DFT results

Calculations on gaseous IrF2(OH) (name: difluoro(hydroxo)iridium) with ωB97M-V without VV10//ωB97X-D3(BJ) yield a total dipole moment of 1.31 D.

Calculations on gaseous GaBr3(NHMe2) with PBE0-D3(BJ) yield a permanent dipole moment of 6.31 D, a HOMO energy level of -7.87 eV, a theoretical HOMO/LUMO gap, ΔEH-L of 6.79 eV, an E_ZPE of 260.5 kJ mol⁻¹, a molar entropy under standard conditions of pressure, 298 K of 460 J/(mol K) and a calculated harmonic wavenumber of the strongest IR absorption band of 315 cm-1.

With ωB97M-V without VV10//ωB97X-D3(BJ), we obtain for gaseous AlCl(OSiH3) (name: chloro(siloxo)aluminium) a total dipole moment of 1.52 D.

Calculations on gaseous HgCl2 (from the crystal with space group Pnma, 4 formula units per primitive cell) with rev-vdW-DF2 yield a total dipole moment of 0.00 D, a lowest harmonic frequency of 96 cm-1 and a mean r(Hg–Cl) of 2.280 Å.

Calculations on gaseous Ta(SiF3)F4 with ωB97X-D3(BJ) yield a permanent dipole moment of 2.06 D.

Calculations on gaseous W(OH)5 with PBE0-D3(BJ) yield a permanent dipole moment of 1.61 D, a HOMO energy level of -5.63 eV, a theoretical HOMO/LUMO gap, ΔEH-L of 4.06 eV, an E_ZPE of 183.2 kJ mol⁻¹, a molar entropy under standard conditions of pressure, 298 K of 398 J/(mol K) and a calculated harmonic wavenumber of the strongest IR absorption band of 567 cm-1.

Calculations on gaseous Ru(iPr-fmd)3 (iPr-fmd: N,N'-diisopropylformamidinato) with PBE0-D3(BJ) yield a permanent dipole moment of 0.52 D, a HOMO energy level of -4.91 eV, a theoretical HOMO/LUMO gap, ΔEH-L of 3.26 eV, an E_ZPE of 1710.0 kJ mol⁻¹, a molar entropy under standard conditions of pressure, 298 K of 879 J/(mol K) and a calculated harmonic wavenumber of the strongest IR absorption band of 1638 cm-1.

With scalar-relativistic r2SCAN, we obtain for an isolated pair of neutral In and Sn atoms (lowest electronic state found, positive if the Sn end is positive) a dipole moment with the atoms 1.4 Å apart of -0.20 D, a dipole moment with the atoms 1.5 Å apart of -0.35 D, a dipole moment with the atoms 1.6 Å apart of -0.49 D, a dipole moment with the atoms 1.8 Å apart of -0.74 D, a dipole moment with the atoms 2 Å apart of -0.97 D and a dipole moment with the atoms 2.2 Å apart of -0.33 D.

Calculations on an isolated neutral Ne–Os atom pair (most stable electronic state found, plus sign indicates excess positive charge on the Os side) with scalar-relativistic r2SCAN yield a dipole moment with the atoms 1.2 Å apart of -3.16 D, a dipole moment with the atoms 1.3 Å apart of -2.65 D, a dipole moment with the atoms 1.4 Å apart of -2.29 D, a dipole moment with the atoms 1.5 Å apart of -2.23 D, a dipole moment with the atoms 1.6 Å apart of -2.06 D and a dipole moment with the atoms 1.8 Å apart of -2.87 D.

With PBE0-D3(BJ), we obtain for gaseous SnH2(NMe3) a permanent dipole moment of 4.45 D, a HOMO energy level of -5.50 eV, a theoretical HOMO/LUMO gap, ΔEH-L of 4.81 eV, an E_ZPE of 354.6 kJ mol⁻¹, a molar entropy under standard conditions of pressure, 298 K of 371 J/(mol K) and a calculated harmonic wavenumber of the strongest IR absorption band of 1673 cm-1.

Calculations on gaseous SiPhF2 (name: difluoro(phenyl)silicon) with ωB97M-V without VV10//ωB97X-D3(BJ) yield a total dipole moment of 2.72 D.

Calculations on gaseous MoO(acac)2 (name: bis(acetylacetonato)oxomolybdenum) with ωB97M-V without VV10//ωB97X-D3(BJ) yield a total dipole moment of 3.41 D.

Calculations on an isolated neutral Al–Nb atom pair (most stable electronic state found, plus sign indicates excess positive charge on the Nb side) with scalar-relativistic r2SCAN yield a dipole moment with the atoms 0.2 Å apart of 1.17 D, a dipole moment with the atoms 0.25 Å apart of 0.02 D, a dipole moment with the atoms 0.3 Å apart of 0.76 D, a dipole moment with the atoms 0.35 Å apart of 1.88 D, a dipole moment with the atoms 0.4 Å apart of 2.95 D and a dipole moment with the atoms 0.45 Å apart of 3.73 D.

Calculations on gaseous LaCp2(NH2) with PBE0-D3(BJ) yield a permanent dipole moment of 0.10 D, a HOMO energy level of -6.34 eV, a theoretical HOMO/LUMO gap, ΔEH-L of 5.12 eV, an E_ZPE of 498.8 kJ mol⁻¹, a molar entropy under standard conditions of pressure, 298 K of 488 J/(mol K) and a calculated harmonic wavenumber of the strongest IR absorption band of 783 cm-1.

With PBE0-D3(BJ), we obtain for gaseous Co(MeCp)(chd) (chd: 1,3-cyclohexadiene) a permanent dipole moment of 0.63 D, a HOMO energy level of -5.61 eV, a theoretical HOMO/LUMO gap, ΔEH-L of 5.34 eV, an E_ZPE of 625.0 kJ mol⁻¹, a molar entropy under standard conditions of pressure, 298 K of 444 J/(mol K) and a calculated harmonic wavenumber of the strongest IR absorption band of 3023 cm-1.

Calculations on gaseous BCl2(NMe2) with PBE0-D3(BJ) yield a permanent dipole moment of 3.11 D, a HOMO energy level of -7.56 eV, a theoretical HOMO/LUMO gap, ΔEH-L of 7.26 eV, an E_ZPE of 237.5 kJ mol⁻¹, a molar entropy under standard conditions of pressure, 298 K of 354 J/(mol K) and a calculated harmonic wavenumber of the strongest IR absorption band of 955 cm-1.

With PBE0-D3(BJ), we obtain for gaseous RhI3 a permanent electric dipole moment of 1.09 D, a HOMO energy level of -7.19 eV, a theoretical energy gap between the HOMO and LUMO of 2.91 eV, a ZPVE of 5.4 kJ mol⁻¹ and a molar entropy in the standard state at 298 K of 381 J/(mol K).

With PBE0-D3(BJ), we obtain for gaseous Co(CF3)(CO)4 a permanent dipole moment of 2.94 D, a HOMO energy level of -8.06 eV, a theoretical HOMO/LUMO gap, ΔEH-L of 6.47 eV, an E_ZPE of 126.6 kJ mol⁻¹, a molar entropy under standard conditions of pressure, 298 K of 472 J/(mol K) and a calculated harmonic wavenumber of the strongest IR absorption band of 2160 cm-1.

Calculations on gaseous CCl2Br (name: bromodichloromethyl radical) with ωB97M-V without VV10//ωB97X-D3(BJ) yield a total dipole moment of 0.19 D.

With scalar-relativistic r2SCAN, we obtain for an isolated pair of neutral Li and K atoms (lowest electronic state found, positive if the K end is positive) a dipole moment with the atoms 2 Å apart of 2.82 D, a dipole moment with the atoms 2.2 Å apart of 2.75 D, a dipole moment with the atoms 2.4 Å apart of 2.77 D, a dipole moment with the atoms 2.6 Å apart of 2.84 D and a dipole moment with the atoms 2.8 Å apart of 2.95 D.

Calculations on gaseous Nb(acac)(OMe)3Cl (from the crystal with space group Pbca, 8 formula units per primitive cell) with rev-vdW-DF2 yield a total dipole moment of 4.23 D, a mean r(Nb–Cl) of 2.431 Å and a mean r(Nb–O) of 1.982 Å.

With PBE0-D3(BJ), we obtain for gaseous SiCl3OCH3 a permanent electric dipole moment of 1.89 D, a HOMO energy level of -9.10 eV, a theoretical energy gap between the HOMO and LUMO of 8.67 eV, a ZPVE of 127.5 kJ mol⁻¹ and a molar entropy in the standard state at 298 K of 384 J/(mol K).

With scalar-relativistic r2SCAN, we obtain for an isolated neutral Be–Pd atom pair (most stable electronic state found, plus sign indicates excess positive charge on the Pd side) a dipole moment with the atoms 0.125 Å apart of -0.01 D, a dipole moment with the atoms 0.15 Å apart of -0.03 D, a dipole moment with the atoms 0.2 Å apart of 0.03 D, a dipole moment with the atoms 0.25 Å apart of -1.86 D, a dipole moment with the atoms 0.3 Å apart of -1.91 D and a dipole moment with the atoms 0.35 Å apart of -2.14 D.

With ωB97M-V without VV10//ωB97X-D3(BJ), we obtain for gaseous TaF5(NCMe) (name: (acetonitrile)pentafluorotantalum) a total dipole moment of 8.52 D.